Formula & System & Functional & Remark & Result \\
\hline
hydroxylated MgO(111), with 13.1 bridging OH per nm² & surface Mg atom (bonded to 5 O, and to N of the adsorbate; 1.1 Å below the adsorbate-free surface's top heavy atom; one of 3 alike) beside the adsorbed product of the step OH* + aniline → NHPh* + H2O, coverage 1.09 per nm² & PBEsol ΔSCF on r2SCAN+rVV10 geometries & the product may have lower forms & Mg 2p3/2 core-level shift with respect to the substrate line 0.10 eV \\
(101) face of alpha-cristobalite SiO$_2$ carrying 4.9 hydroxyls per square nanometre as single silanols & Mg atom (in C5H5Mg; bonded to 5 C, and to 2 O of the surface) of the adsorbed product of the step O-H* + MgCp2 → O-Mg(C5H5)* + CpH, surface coverage 0.61 nm⁻² & PBEsol ΔSCF on r2SCAN+rVV10 geometries & not checked against measurements; the product may have lower forms & core-level Mg 2p3/2 binding-energy shift (relative to Mg bonded to 10 C in gaseous MgCp2) -0.19 eV \\
amorphous HfO2 with 6.7 OH per nm² & Mg atom (bonded to 6 C, and to 2 O of the surface) of intact adsorbed MgCp2, coverage 0.84 per nm² & r2SCAN ΔSCF on r2SCAN+rVV10 geometries & not checked against measurements; one small patch, and a learned potential made the glass; partly dissociated, with a bond stretched by over 18% & core-level Mg 2p3/2 binding-energy shift (relative to Mg bonded to 10 C in gaseous MgCp2) -2.02 eV; initial-state part of the Mg 2p3/2 shift (relative to Mg bonded to 10 C in gaseous MgCp2) -1.12 eV; final-state (screening) part of the Mg 2p3/2 shift (relative to Mg bonded to 10 C in gaseous MgCp2) -0.90 eV \\
β-Si$_3$N$_4$(0001) surface with 6.0 NH$_2$ and 6.0 NH groups per nm² & Mg atom (in C5H5Mg; bonded to 2 C, and to 3 N of the surface) of the adsorbed product of the step N-H* + MgCp2 → N-Mg(C5H5)* + CpH, surface coverage 0.67 nm⁻² & PBEsol ΔSCF on r2SCAN+rVV10 geometries & not checked against measurements; the product may have lower forms & core-level Mg 2p3/2 binding-energy shift (relative to Mg bonded to 10 C in gaseous MgCp2) -2.71 eV \\
pristine p(2×2)-reconstructed Si(100) with buckled dimers & Mg atom (bonded to 4 C, and to 2 Si of the surface) of intact adsorbed MgCp2, surface coverage 0.85 nm⁻² & HSE06 ΔSCF on r2SCAN+rVV10 geometries & not checked against measurements; partly dissociated, with a bond stretched by over 18% & core-level Mg 2p3/2 binding-energy shift (relative to Mg bonded to 10 C in gaseous MgCp2) -0.47 eV \\
clean (110) surface of RuAl & Mg atom (in C5H5Mg; bonded to 5 C, and to 2 Ru and Al of the surface) of reacted MgCp2 (split into C5H5Mg (on Al and Ru) and C5H5 (on Ru)), surface coverage 1.00 nm⁻² & PBEsol ΔSCF on r2SCAN+rVV10 geometries & not checked against measurements; other products may be lower & core-level Mg 2p3/2 binding-energy shift (relative to Mg bonded to 10 C in gaseous MgCp2, after adding the adsorbate-free surface's work function) -2.22 eV \\
hydroxyl-terminated α-Al$_2$O$_3$(0001) at a bridging OH coverage of 15.3 nm⁻² & Mg atom (bonded to 5 C, and to 2 O of the surface) of intact adsorbed MgCp2, surface coverage 0.73 nm⁻² & HSE06 ΔSCF on r2SCAN+rVV10 geometries & not checked against measurements; partly dissociated, with a bond stretched by over 18% & core-level Mg 2p3/2 binding-energy shift (relative to Mg bonded to 10 C in gaseous MgCp2) -1.39 eV \\
uncovered (111) face of iridium & Mg atom (bonded to 4 C, and to 3 Ir of the surface) of intact adsorbed MgCp2, surface coverage 0.98 nm⁻² & r2SCAN ΔSCF on r2SCAN+rVV10 geometries & not checked against measurements; partly dissociated, with a bond stretched by over 18% & core-level Mg 2p3/2 binding-energy shift (relative to Mg bonded to 10 C in gaseous MgCp2, after adding the adsorbate-free surface's work function) -0.68 eV; initial-state part of the Mg 2p3/2 shift (relative to Mg bonded to 10 C in gaseous MgCp2, after adding the adsorbate-free surface's work function) 1.88 eV; final-state (screening) part of the Mg 2p3/2 shift (relative to Mg bonded to 10 C in gaseous MgCp2, after adding the adsorbate-free surface's work function) -2.56 eV \\
bare Mo(110) & Mg atom (bonded to 2 C, and to 4 Mo of the surface) of intact adsorbed MgCp2, coverage 0.89 per nm² & RPBE ΔSCF on r2SCAN+rVV10 geometries & not checked against measurements; partly dissociated, with a bond stretched by over 18% & core-level Mg 2p3/2 binding-energy shift (relative to Mg bonded to 10 C in gaseous MgCp2, after adding the adsorbate-free surface's work function) -2.32 eV \\
bare NiSi(010), in the setting Pnma, whose b is the shortest axis & Mg atom (in C5H5Mg; bonded to 5 C, and to 2 Ni of the surface) of reacted MgCp2 (split into C5H5Mg (on Ni) and C5H5 (on Ni and Si)), coverage 0.89 per nm² & r2SCAN ΔSCF on r2SCAN+rVV10 geometries & not checked against measurements; the thin slab distorts; the surface is metastable, as it has a lower form; other products may be lower & core-level Mg 2p3/2 binding-energy shift (relative to Mg bonded to 10 C in gaseous MgCp2, after adding the adsorbate-free surface's work function) -1.81 eV; initial-state part of the Mg 2p3/2 shift (relative to Mg bonded to 10 C in gaseous MgCp2, after adding the adsorbate-free surface's work function) 0.68 eV; final-state (screening) part of the Mg 2p3/2 shift (relative to Mg bonded to 10 C in gaseous MgCp2, after adding the adsorbate-free surface's work function) -2.49 eV \\